## clean (001) face of TiSi<sub>2</sub> in the C54 structure, surface Ti atom (bonded to 8 Si, and to F of the adsorbate; 0.2 Å above the adsorbate-free surface's top heavy atom) beside reacted octafluorocyclobutane (split into F (on Ti), C4F5 (on Ti) and 2 × F (on Si and Ti)), adsorbate coverage of 0.64 per nm²
r²SCAN ΔSCF on r²SCAN+rVV10 geometries results
remark: its lab check passed, but had no case like this; the thin slab distorts; the surface is metastable, as it has a lower form; its calibration, in a metal, may not carry over; other products may be lower
Ti 2p3/2 binding energy (referenced to the Fermi level, calibrated to one measured line): 454.44 eV

## zirconium oxide (ZrO<sub>2</sub>) (Pca2<sub>1</sub>), interstitial Ni
HSE06 hybrid DFT results
remark: a lower state may be missing; less sure for a partly filled d or f shell; the host's gap may be too narrow; this method missed its lab check
(+4/+3) transition level above the valence band: 0.61 eV
(+4/+3) transition level below the conduction band: 4.92 eV
(+3/+2) triple donor level above the valence band: 0.85 eV
(+3/+2) triple donor level below the conduction band: 4.68 eV
(+2/+1) double donor level above the valence band: 2.87 eV
(+2/+1) double donor level below the conduction band: 2.66 eV

## bare Ru(0001) versus methylated amorphous SiO<sub>2</sub> (a model of SiOCH), with 2.8 Si-CH<sub>3</sub> and 1.4 OH per nm², initial uptake of tricarbonyl(trimethylenemethane)ruthenium after the inhibitor benzaldehyde (100 Pa; a full layer wherever it stays), precursor pressure of 10 Pa
transition-state theory on r²SCAN+rVV10 (no better than guessing on published processes) results
remark: this method missed its lab check on sticking probabilities; first steps on ideal surfaces, not a film's selectivity; one patch of a glass that a learned potential made; the slab may have a lower form; this approach missed its lab check on selectivity; uptake on Ru(0001) may be too high; uptake on SiOCH is rough
log10 of the uptake rate ratio of Ru(0001) to SiOCH at 150 °C: -6.5

## Sn-doped rutile TiO<sub>2</sub> (1 Sn replacing Ti in 8 formula units), (001) epilayer, in-plane biaxial strain 0%, space group C2/m, rutile prototype axes a ≤ b, monodomain, strain clamped, T = 0 K
DFT-LDA results
remark: the same calculation in r2SCAN+rVV10 missed its lab check; undoped rutile TiO2 comes out much too soft
smallest principal component of the static permittivity tensor: 179
middle eigenvalue of the static dielectric tensor: 187
static relative permittivity ε<sub>r</sub> (maximum principal value): 650

## the gas-phase reaction SiBr(CH3)3 → C2H6 + SiBrCH3
RPBE//PBE0-D3(BJ) results
remark: not checked against measurements
enthalpy of reaction at 298 K: 204.0 kJ/mol

## substitutional N on the O site in amorphous In-Zn-O (In:Zn = 1:3), former O site (originally 3 × Zn at 1.96/1.96/1.99 Å, 1 × In at 2.18 Å), E<sub>F</sub> at CB edge, vs. 1/2 N<sub>2</sub> and 1/2 O<sub>2</sub>
HISS results
remark: a learned potential made the glass; not checked against measurements, and a related check on crystals missed; a single hole may be bound too weakly; one site in one model; may include the glass's own relaxation
formation energy at charge 0: 4.92 eV

## scandium rhodium gallium boride (Sc<sub>2</sub>Rh<sub>5</sub>GaB<sub>2</sub>) (P4/mbm), crystal structure from r2SCAN
DFT (PBEsol) results
Sharvin conductance per unit area through the (001) plane: 0.344 ×10¹⁵ S/m²
Sharvin conductance per unit area through the (100) plane: 0.201 ×10¹⁵ S/m²
Sharvin conductance per unit area through the (110) plane: 0.194 ×10¹⁵ S/m²
Sharvin conductance per unit area through the (101) plane: 0.337 ×10¹⁵ S/m²
Sharvin conductance per unit area through the (111) plane: 0.329 ×10¹⁵ S/m²

## FE HfO<sub>2</sub>(001) (Pca2_1) between Si-terminated MoSi<sub>2</sub>(001) plates with no voltage across them, 8 cation planes thick, tetragonal MoSi2 strained to fit the film, abrupt single-domain model, polarization counted from cubic fluorite
r²SCAN+rVV10 results
remark: not checked against measurements
out-of-plane internal field E<sub>int</sub> in the film (positive if parallel to the polarization): 3.9 MV/cm

## gaseous IrCl(PF3)⁻, doublet, anion of: chloro(trifluorophosphine)iridium
ωB97X-D3(BJ) results
internuclear separation R(Ir–Cl): 2.333 Å
internuclear separation R(Ir–P): 2.060 Å
Cl–Ir–P interatomic angle: 179 deg

## amorphous InGaZnO4 of low density (5.24 g/cm³), Zn atom (bonded to 4 O; 2.27 Å from the defect) at an O vacancy holding one H (charge +1; as H on metal; the missing O was bonded to 2 In and 2 Zn; nearest metals In at 2.0 Å, Zn at 2.2 Å, In at 2.2 Å, Zn at 2.3 Å and Ga at 3.4 Å)
HSE06 on r²SCAN geometries results
remark: such values missed their lab check; a learned potential made the glass
C_Q (e²qQ/h) of ⁶⁷Zn: -35.4 MHz

## monoclinic HfO<sub>2</sub>, H–N complex (H<sub>i</sub>–N<sub>O</sub>), net charge +2, oxygen site of coordination number 3, defect symmetry C1
RPBE at r²SCAN's lattice results
H–N bond length at the defect: 1.025 Å
H···A distance (A = nearest acceptor faced by the defect H, here O): 2.133 Å

## clean strained Ge(001)-(2×1), ε<sub>∥</sub> = −3.0%, reaction SiH2Cl2(g) → SiHCl2* + H* (dissociative adsorption) at the two atoms of one dimer (bare Ge and bare Ge), 2.41 nm² surface cell
rev-vdW-DF2//r²SCAN+rVV10 results
remark: r2SCAN+rVV10 missed its lab check on barriers
ΔE‡ (from the adsorbed state): 0.66 eV
transition state energy with respect to the isolated reactants: 0.27 eV
energy barrier of the reverse step: 1.65 eV
energetic span δE, max(E<sub>j</sub> − E<sub>i</sub>) with state j after state i: 0.66 eV

## SiOCH model surface of methylated a-SiO<sub>2</sub> (2.8 Si-CH<sub>3</sub>/nm², 1.4 OH/nm²), reaction butanal → C4H8O(CH3)* (in which the surface's Si-C bond parts, with what it took from the surface in brackets), 1.45 nm² supercell
r²SCAN+rVV10 results
remark: this method missed its lab check on barriers; one patch of a glass that a learned potential made; the slab may have a lower form
barrier height measured from the adsorbed state: 2.65 eV
TS energy relative to separated reactants: 1.81 eV

## clean W(110) surface, reaction MoCl5 → MoCl4* + Cl* at a full inhibitor layer of benzaldehyde (bound by benzaldehyde → C7H5O* + ½ H2; 2.0 per nm²), less one molecule per cell,, 1.48 nm² supercell
r²SCAN+rVV10 results
Bader charge of the reacting W atom at the transition state: 0.28 e
Bader charge of the reacting Mo atom at the transition state: 1.08 e
Bader charge of the reacting Cl atom at the transition state: -0.60 e

## gas-phase reaction between MoOCl<sub>4</sub> and HI yielding the addition product Mo(OH)Cl<sub>4</sub>I
PW6B95-D3(BJ)//ωB97X-D3(BJ) results
remark: not checked against measurements
singlet TS enthalpy relative to isolated reactants (T = 298 K): 99.2 kJ/mol

## titanium nitride (Ti<sub>2</sub>N) (P4<sub>2</sub>/mnm), Ru-on-N substitution
RPBE on r²SCAN geometries results
remark: not checked against measurements
E<sub>sol</sub>(Ru) vs. bulk Ru and N<sub>2</sub>: 6.39 eV

## Si-C bond-breaking step in wet etching of low-k SiCOH (modeled by the Si(OH)<sub>2</sub>F-CH<sub>3</sub> cluster) by aqueous OH⁻, associative attack at 1 molar etchant, with 3 more water molecules included explicitly
ωB97M-V/SMD//B3LYP-D4 results
remark: this method missed its lab check
Gibbs energy of activation at 25 °C taken as the largest increase from the reactants or any preceding minimum: 135.3 kJ/mol
log10(k<sub>Eyring</sub>/s⁻¹) per bond at 25 °C with 1 mol/L etchant: -10.9
log10 of the bimolecular Eyring rate constant per bond (L mol⁻¹ s⁻¹, 25 °C, dilute limit): -8.5

## *TaNBr<sub>4</sub> + *H → *TaNBr<sub>3</sub> + *HBr step over N-terminated ε-phase TaN(10-11)
rev-vdW-DF2 results
remark: this method puts whole depositions too far uphill
Δ<sub>r</sub>E for separately adsorbed species: 1.38 eV

## N on O's site near the interface of amorphous SiO2 on amorphous InGaZnO4 (model 2), 1.5 Å into the amorphous InGaZnO4 from interface 1
HISS results
remark: one site in one model; a metastable level in HSE06; the same calculation in HSE06 missed its lab check
thermodynamic charge-state transition energy (+2/+1) measured from the valence band top of amorphous InGaZnO<sub>4</sub>: 1.46 eV

## isolated neutral Li–Nb atom pair, lowest-energy state found, ratio of the interatomic potential to the unscreened nuclear repulsion
scalar-relativistic r²SCAN results
remark: not checked against measurements
interatomic screening function at 1.4 Å separation: 0.00471
interatomic screening function at 1.5 Å separation: 0.00332
interatomic screening function at 1.6 Å separation: 0.00222
interatomic screening function at 1.8 Å separation: 0.000711
interatomic screening function at 2 Å separation: -0.000237
interatomic screening function at 2.2 Å separation: -0.000819

## cyclo-CH<sub>2</sub>CH<sub>2</sub>CH<sub>2</sub>CH<sub>2</sub>CH adsorbed on Rh(211)
rev-vdW-DF2 results
d<sub>min</sub>(C–Rh), adsorbate C to surface Rh: 2.15 Å
d<sub>min</sub>(H–Rh), adsorbate H to surface Rh: 1.81 Å
maximum C-H bond length within the adsorbate: 1.21 Å
r<sub>max</sub>(C–C), adsorbate-internal bonds: 1.54 Å

## gaseous Ti(NH2)(NMe2)2, name: amidobis(dimethylamido)titanium
binary-encounter-Bethe (BEB) theory on Hartree-Fock orbitals with an ωB97M-V threshold results
remark: not checked against measurements; Hartree-Fock's electronic state may differ from DFT's
σ<sub>max</sub> (total electron-impact ionization): 22.0 Å²
incident electron energy at maximum ionization cross section: 76 eV

## reactant complex of the gas-phase reaction HfCpCl3 + Si(NH2)(OSiH3)3 → Hf(NHSi(OSiH3)3)Cl3 + CpH, singlet; second reactant: a molecular model of an amino group on oxide; surface modeled: silicon oxynitride
PW6B95-D3(BJ)//ωB97X-D3(BJ) results
remark: not checked against measurements
ΔH_298 with respect to the isolated reactants: -106.7 kJ/mol

## NiSi (Pnma), He migration by the interstitial mechanism, on the way He takes a site of Si and pushes that atom out, at the highest saddle for diffusion along [010], He next to 4 Ni and 3 Si, host Si displaced off the lattice sites
r2SCAN meta-GGA results
He Bader charge: -0.12 e
V<sub>Bader</sub>(He): 4.3 Å^3

## heavily bismuth-doped 3C-SiC (F-43m, doping concentration 1.8×10²¹ cm⁻³, 3.7% Si-site substitution), regularly spaced neutral dopants, constrained to the pristine r2SCAN cell, no SO coupling
r2SCAN meta-GGA results
remark: not checked against measurements
free-electron-to-donor ratio n/N<sub>D</sub>: 1

## the reaction MoO(OH)Br2* + H* → MoOBr2* + H2O* on Si-terminated hexagonal MoSi2(10-11)
harmonic transition-state theory on RPBE//rev-vdW-DF2 results
remark: only an estimate, as no saddle converged
log10 of the site-normalized forward rate constant in s⁻¹ at unit coverages, 200 °C: 0.7
log10 of the site-normalized forward rate constant in s⁻¹ at unit coverages, 300 °C: 2.8
log10 of the site-normalized forward rate constant in s⁻¹ at unit coverages, 400 °C: 4.3
log10 of the backward rate constant in site⁻¹ s⁻¹ at 300 °C and unit coverages: 4.3

## periclase (MgO), S-on-O substitution, minimum-energy configuration at every charge state
r2SCAN meta-GGA results
remark: not checked against measurements
elastic dipole P at charge 0, with P<sub>ij</sub> = P δ<sub>ij</sub> (positive for expansion of the host): 17.6 eV

## neutral complex [SnF<sub>2</sub>(H<sub>2</sub>O)] in water, distorted trigonal pyramidal, singlet
B3LYP-D4/C-PCM with no outer waters results
r(Sn–F): 2.053 Å
Sn–OH2 bond length: 2.370 Å

## elementary step c-(CH(O)CHCHCHCHCH)* → C<sub>6</sub>H<sub>6</sub>* + O* over Ir(211)
optB88-vdW//rev-vdW-DF2 results
remark: not checked against measurements
Δ<sub>r</sub>E for separately adsorbed species: -1.11 eV

## m-Hf<sub>0.5</sub>Zr<sub>0.5</sub>O<sub>2</sub> (110) slab in vacuum (P21/c, 8 cation layers), Hf/Zr alternating plane by plane, lateral cell relaxed, areas of the unrelaxed cut, unpassivated
one-shot HSE06 on r²SCAN+rVV10 orbitals and geometries results
remark: not checked against measurements; the k-mesh can miss a band edge
ionization energy averaged over both surfaces: 6.83 eV
electron affinity averaged over both surfaces: 1.46 eV
calculated bandgap energy (counting any surface states): 5.4 eV

## zinc blende GaP, Ga monovacancy, minimum-energy configuration at every charge state
r2SCAN meta-GGA results
remark: not checked against measurements
P<sub>min</sub> (q = -1, E<sub>F</sub> at VBM), lowest principal value of the elastic dipole tensor P<sub>ij</sub> (P > 0 for expansion): -7.3 eV
median eigenvalue of P<sub>ij</sub> for q = -1 and E<sub>F</sub> = E<sub>v</sub> (positive = lattice expansion): -6.9 eV
largest eigenvalue of the defect force-dipole tensor at charge -1, with the Fermi level at the valence band edge (positive when the defect expands the lattice): -1.5 eV

## P/Co(0001) adlayer system with atomic P, surface cell area 0.85 nm²
RPBE//rev-vdW-DF2 results
remark: not checked against measurements
average formation energy per adsorbed species at 1.2 per square nanometre, relative to PH<sub>3</sub> and H<sub>2</sub> in the gas phase: -0.98 eV
average formation energy per adsorbed species at 4.7 per square nanometre, relative to PH<sub>3</sub> and H<sub>2</sub> in the gas phase: -0.94 eV
average formation energy per adsorbed species at 7.1 per square nanometre, relative to PH<sub>3</sub> and H<sub>2</sub> in the gas phase: -0.87 eV
average formation energy per adsorbed species at 9.4 per square nanometre, relative to PH<sub>3</sub> and H<sub>2</sub> in the gas phase: -0.80 eV
average formation energy per adsorbed species at 10.6 per square nanometre, relative to PH<sub>3</sub> and H<sub>2</sub> in the gas phase: -0.75 eV
average formation energy per adsorbed species at 11.8 per square nanometre, relative to PH<sub>3</sub> and H<sub>2</sub> in the gas phase: -0.72 eV